We ran r²SCAN on polar orthorhombic HfO2 (space group 29) with cation-site Ca at 6.25% and compensating O vacancies on 3.12% of the O sublattice ((111) film at -2% biaxial strain, one quasi-random Hf30Ca2O62 cell, uniform polarization reversal with oxygen crossing the cation planes, through Pbcm) (remark: the same calculation in r2SCAN+rVV10 missed its lab check; real films switch at far lower fields) and found that its intrinsic switching field from the maximum slope of the energy path, forward is 18.1 MV/cm and its ideal coercive field from the steepest point of the switching energy profile, backward is 20.3 MV/cm.
We ran ωB97M-V//ωB97X-D3(BJ) on the gas-phase ligand exchange HfF4 + SiCl4 → HfClF3 + SiCl3F (remark: not checked against measurements) and found that its heat of reaction ΔH at 298 K is -29.9 kJ mol⁻¹, its ΔrG(100 °C, 1 bar) is -38.3 kJ mol⁻¹, its ΔrG(200 °C, 1 bar) is -40.5 kJ mol⁻¹, its ΔrG(300 °C, 1 bar) is -42.6 kJ mol⁻¹ and its ΔrG(400 °C, 1 bar) is -44.6 kJ mol⁻¹.